formula & space group & case & method & remark & result \\
\hline
the gas-phase dissociation IrCl⁺ → Ir + Cl⁺ & - & - & ωB97M-V//ωB97X-D3(BJ) & not checked against measurements & dissociation energy at 0 K 7.57 eV \\
amorphous In-Ga-Zn oxide (In:Ga:Zn = 1:3:2) & - & O atom (neighbours Ga at 1.90 Å (which has 3 O), Ga at 2.14 Å (5 O), In at 2.20 Å (5 O), In at 2.21 Å (5 O); 2.29 Å from the defect) at an O vacancy (charge +1; the missing O was bonded to 1 In, 1 Ga and 2 Zn; nearest metals Ga at 1.6 Å, Zn at 1.9 Å, Zn at 2.3 Å, In at 2.7 Å and Ga at 3.5 Å) & LAK on r2SCAN geometries & a learned potential made the glass; this form is never the stable one in HSE06 & net s spin on the atom (in its PAW sphere) 0.005 electrons; net p spin on the atom (in its PAW sphere) 0.052 electrons \\
Si-doped layered hexagonal Al$_{0.67}$Sc$_{0.33}$N with charge-compensating cation vacancies (Si on 6.25%, vacancies on 2.08% of cation sites), layers held flat & - & fully relaxed, single Al$_{28}$Sc$_{16}$Si$_3$N$_{48}$ SQS & GGA-PBEsol & the same calculation in HSE06 missed its lab check & calculated band gap (counting any defect levels) 1.40 eV \\
amorphous Al2O3 with 7.2 OH per nm² & - & reaction Mo(CO)6 → Mo(CO)5* + CO at a full inhibitor layer of 2,2,6,6-tetramethyl-3,5-heptanedione (enol) (bound by Hthd + OH* → C11H19O2* + H2O; 1.8 per nm²), 1.11 nm² cell & rev-vdW-DF2//r2SCAN+rVV10 & not checked against measurements; a structure isn't fully relaxed; from a constrained structure, not a true saddle; one patch of a glass that a learned potential made; the slab has a lower form & transition-state energy (relative to the separated reactants) 4.66 eV; activation barrier (from the adsorbed state) 4.98 eV \\
InGaZnO$_4$ (amorphous, low density, 4.75 g/cm³) & - & Ga atom (bonded to 4 O; 3.57 Å from the defect) at an O vacancy holding one H (charge +1; as H on metal; the missing O was bonded to 2 Ga and 1 Zn; nearest metals Ga at 1.7 Å, Ga at 1.9 Å, Zn at 2.3 Å, Ga at 3.6 Å and In at 3.8 Å) & LAK on r2SCAN geometries & such values missed their lab check; a learned potential made the glass; the sign means little, as η is near 1 & quadrupole coupling C_Q of ⁷¹Ga 6.9 MHz \\
zinc-blende indium phosphide & F$\bar{4}$3m, #216 & $\mathrm{V_{In}}$ defect, charge 0, spin 1/2, about Cs symmetry, nucleus: P with 4 In at 2.54 to 2.60 Å, 2.6 Å from the atom with the most spin, mean of 2 alike & PBEsol on HSE06 geometries & a lower, rearranged state exists; the state is in doubt; the isotropic part lacks core polarization; in a test radical the isotropic part was over 25% off the all-electron value & isotropic ³¹P hyperfine coupling a 160 MHz; axial ³¹P hyperfine coupling b (A∥ = a + 2b) 14.2 MHz \\
SiH2I adsorbed on Si-terminated ZrSi2(021) (axes c < a < b) & - & - & rev-vdW-DF2 & this method missed its lab check & formation energy (against SiH4(g), HI(g) and H2(g)) -1.94 eV \\
a-Ga-Zn-O (cation ratio Ga:Zn = 5:1) & - & O atom (neighbours Ga at 1.85 Å (which has 3 O), Ga at 1.91 Å (5 O), Zn at 1.95 Å (4 O); 2.86 Å from the defect) at an O vacancy (charge +1; the missing O was bonded to 3 Ga; nearest metals Ga at 1.7 Å, Ga at 1.8 Å, Ga at 2.3 Å, Ga at 3.4 Å and Ga at 3.4 Å) & HSE06 on r2SCAN geometries & a learned potential made the glass; this form is never the stable one in HSE06 & net s spin on the atom (in its PAW sphere) 0.007 electrons; net p spin on the atom (in its PAW sphere) 0.067 electrons \\
gaseous Ti(OiPr)⁻ & - & triplet, anion of: isopropoxotitanium & ωB97M-V//ωB97X-D3(BJ) & the singlet is spin-contaminated, so the true gap is probably about twice this & electronic energy of the singlet relative to the triplet 0.40 eV \\
c-silicon & - & $\mathrm{Tc_{i}}$ defect, charge -1, spin 1, about Td symmetry, nucleus: Tc with 10 Si at 2.44 to 2.72 Å, part of the defect and with the most spin & r2SCAN on HSE06 geometries & transition-metal guests' couplings missed their lab check; sensitive to the k-mesh; the orbital term is left out, and may be large & isotropic ⁹⁹Tc hyperfine coupling a -180 MHz; axial ⁹⁹Tc hyperfine coupling b (A∥ = a + 2b) 0.00 MHz \\
indium- and yttrium-codoped wurtzite AlN, with 4.17% and 4.17% of cation sites occupied, respectively & - & fully relaxed, single Al$_{44}$In$_2$Y$_2$N$_{48}$ SQS & r2SCAN+rVV10 & this method missed its lab check & optical permittivity perpendicular to c 4.43; optical permittivity along c 4.60 \\
V_O defect in amorphous In-Ga-Zn oxide, In/Ga/Zn = 10/1/1 & - & N = 177 atoms, sample 4 & HSE06 + transition-state theory with r2SCAN prefactors & a learned potential made the glass; not checked against measurements; a lower path may be missing & activation energy of the defect's diffusivity (charge +2, 100 to 400 °C) 1.21 eV; log10 of the diffusivity's Arrhenius prefactor in cm²/s (charge +2, 100 to 400 °C) -2.0 \\
aqueous cleavage of the Si-C bond of Si(OH)3-CH2SiH3 (a cluster model of SiC or SiCO) by two HF & - & 3 additional explicit water molecules, 1 M preassociated etchant, associative pathway & ωB97M-V/C-PCM//B3LYP-D4 & this method missed its lab check & Gibbs energy barrier at 25 °C (largest rise from the reactants or any minimum reached first) 171.7 kJ/mol; log10 of the Eyring rate per bond in s⁻¹ (25 °C, 1 mol/L of preassociated etchant) -17.3 \\
CoH(tmeda)Cl + SiH$_3$SiH$_2$Cl product channel of the gas-phase Co(tmeda)Cl$_2$ + Si$_2$H$_6$ reaction & - & tmeda: tetramethylethylenediamine & PW6B95-D3(BJ)//ωB97X-D3(BJ) & not checked against measurements & reaction enthalpy at 298 K 99.5 kJ/mol \\
diamond-cubic Ge & Fd-3m & Cr on Ge's site, net spin 2 μB at charge 0 and 3 μB at charge -1 & HISS & may be a broken-symmetry spin state; the carrier changes its orbital on the way; from an extrapolated curve; such barriers missed their lab check, and real ones can be far lower & classical capture barrier from the configuration-coordinate curves (electron capture at charge 0) 0.49 eV; classical capture barrier from the configuration-coordinate curves (hole capture at charge -1) 0.17 eV \\
clean Ru(0001) & - & pinacolborane adsorbed, supercell area of 1.01 nm² & rev-vdW-DF2//r2SCAN+rVV10 & this method missed its lab check on desorption & molecular adsorption energy (negative if bound) -0.46 eV \\
clean W(110) & - & C atom (in CH3; bonded to 3 H, and to 3 W of the surface) of reacted Pt(MeCp)Me3 (split into C8H13Pt (on W) and CH3 (on W)), coverage 0.88 × 10¹⁴ cm⁻² & r2SCAN+rVV10 & other products may be lower & shortest bond length C-H 1.11 Å; longest bond length C-H 1.13 Å; shortest bond length C-W (to the surface) 2.25 Å; longest bond length C-W (to the surface) 2.53 Å; height above the adsorbate-free surface's top heavy atom 1.8 Å \\
oxygen vacancy in a stack of (001)-oriented monoclinic HfO$_2$ between two TaC(001) electrodes & - & N = 7.5×10¹³ cm⁻², m-HfO$_2$ site coordinated to 3 Hf, 6.3 Å from the electrode's outermost plane at interface 1 & r²SCAN & one site in one model; not checked against measurements & formation energy at the electrode's Fermi level (against O2 molecules) 6.43 eV; scavenging energy to move this site's O into the electrode (negative if favourable) (between the electrode's inner atoms) 7.65 eV; scavenging energy to move this site's O into the electrode (negative if favourable) (in a vacancy of C that the electrode already has) 3.61 eV; energy to move this site's O to the nearer interface (negative if favourable) 2.44 eV \\
polar orthorhombic HfO$_2$ whose cation sites are 6.25% La and 3.12% Si, with 1.56% of the O sites vacant to compensate & - & fully relaxed, single Hf$_{29}$La$_2$SiO$_{63}$ SQS & r2SCAN+rVV10 & a more distorted form of the stress-free polar phase is lower & density 9.932 g/cm³; effective polar phonon frequency 293 cm-1 \\
gas-phase bond fission of LaOBr yielding LaO + Br & - & - & CCSD(T)//ωB97X-D3(BJ) & not checked against measurements & bond dissociation energy at 0 K 4.19 eV \\
amorphous Si$_3$N$_4$ surface with 4.3 NH$_2$ nm⁻² and 4.3 NH nm⁻² & - & reaction N-H* + MoCl5 → N-MoCl4* + HCl at a full inhibitor layer of benzenethiol (bound by PhSH + NH2* → C6H5S* + NH3; 3.4 per nm²), less one molecule per cell,, supercell area of 1.16 nm² & optB88-vdW//r2SCAN+rVV10 & not checked against measurements; its edge-sharing tetrahedra may be unusually reactive; one patch of a glass that a learned potential made; the slab has a lower form & reaction energy (from the separated reactants to the separated products) -1.12 eV \\
amorphous In-Ga oxide (In:Ga = 3:1) & - & O atom (bonded to 2 In and 1 Ga; 3.83 Å from the defect) at interstitial H (charge +1; as a hydroxyl; nearest metals Ga at 2.3 Å, In at 2.6 Å, In at 2.8 Å, In at 3.0 Å and In at 3.0 Å) & HSE06 on r2SCAN geometries & such values missed their lab check; a learned potential made the glass & quadrupole coupling C_Q of ¹⁷O 5.49 MHz \\
one excess Ga atom in amorphous carbon hydrogenated to 36 at.% H & - & charge state 0, ground-state site in each structural model, averaged over models & r²SCAN & the glass is a bond-switching model; charge or spin leaves the guest in some cells & Bader charge of Ga 1.19 e; net spin moment 1 μB \\
α-quartz SiO2(0001) with 9.7 F per nm² & - & etch step (*O)2SiF2 + FNO(g) → (*O)SiF3 + *ONO (FNO breaking the Si-O back bond), 1.44 nm² cell & transition-state theory on HSE06-D3(BJ)//r2SCAN+rVV10 & r2SCAN+rVV10 missed its lab check on barriers; a lower path may exist & log10 of the rate of crossing the barrier in s⁻¹ (from the gas at 1 Torr, per free site, 25 °C) -13.0; log10 of the rate of crossing the barrier in s⁻¹ (from the gas at 1 Torr, per free site, 250 °C) -7.3; log10 of the rate of crossing the barrier in s⁻¹ (from the gas at 1 Torr, per free site, 600 °C) -4.0; log10 of the rate constant of crossing the barrier in s⁻¹ (from the adsorbed state, 25 °C) -3.9 \\
WSi2 & I4/mmm & (100) surface, C11b structure, 16.1 Å slab, relaxed in the 1×1 cell, cut between atomic planes 1.61 Å apart, with W and Si outermost on both sides, for the W atom 1.93 Å below the outermost atom & r²SCAN & - & outward displacement from the bulk site 0.02 Å; lateral displacement from the bulk site 0.01 Å; Bader charge 0.20 e; shortest W-Si distance 2.575 Å \\
B4 zinc oxide & - & $\mathrm{As_{Zn}}$ defect, lowest-energy configuration for each charge state & DD-r2SCAN & not checked against measurements & relaxation volume (charge +3, Fermi level at the valence band top) 14.2 Å³; relaxation volume (charge +3, Fermi level at the conduction band bottom) 21.6 Å³; slope of the formation energy with tensile biaxial strain in the (001) plane (charge +3, Fermi level at the valence band top) -188 meV/%; slope of the formation energy with tensile strain under uniaxial stress along [100] (charge +3, Fermi level at the valence band top) -51 meV/% \\
h-BN-like GaN with 16.7% La substitution on the cation sublattice, layers constrained to be planar & - & ε$_{xx}$ = ε$_{yy}$ = 0% referred to the wurtzite phase's (0001) plane, one SQS realization, Ga$_{40}$La$_8$N$_{48}$ & HSE06 on r2SCAN+rVV10 geometries & not checked against measurements & energy relative to the wurtzite film 444.3 meV per formula unit \\
atomic Al adsorbed on Al/Sc-terminated Al3Sc(111) & - & - & r2SCAN+rVV10//rev-vdW-DF2 & the same calculation in rev-vdW-DF2 missed its lab check & formation energy (against Al(s)) 0.04 eV \\
the reaction cyclo[CH2CHCHCH2CHCHCHCH]* + O* → cyclo[CH2CHCHCHCHCHCHCH]* + OH* on Cu(111) & - & - & r2SCAN+rVV10//rev-vdW-DF2 & not checked against measurements & reaction energy (each species adsorbed separately) -0.84 eV \\
Si$_{40}$C$_{44}$H$_{60}$ model of a-SiC:H at 42 at% H & - & one NO molecule & rev-vdW-DF2 on r2SCAN+rVV10 geometries & not checked against measurements; the glass is a bond-switching model; the search can miss sites where the gas takes an electron or reacts & solution energy at the lowest site (from the free gas, negative if bound, median over 5 cells) -0.23 eV \\
Ni in place of one Si atom 1.9 Å below the Si-terminated TaSi2(10-12) surface & - & - & rev-vdW-DF2 & this method missed its lab check on pure metals & substitution energy (Ni taken from ferromagnetic solid Ni, Si returned to solid Si) 0.85 eV; segregation energy (from the like site 4.2 Å deep, negative if this site is favored) -0.16 eV \\
Mn at the Mo(110)/α-quartz SiO$_2$(0001) coincidence interface with O-terminated SiO$_2$ & - & one solute atom per 1.19 nm², with SiO$_2$ strained -0.9% and -4.3% to fit a 17:6 surface-cell match at 4.7° rotation & RPBE & the same calculation in r2SCAN missed its lab check; an idealized interface, with no sites tried inside the SiO2; the partner has distorted; the conductor would break within itself first; the fracture surfaces are metastable; the bare oxygen-rich face may have a lower form & Rice-Wang change in the work of separation per solute atom (negative if embrittling) (solute on the Mo fracture surface) 0.07 eV \\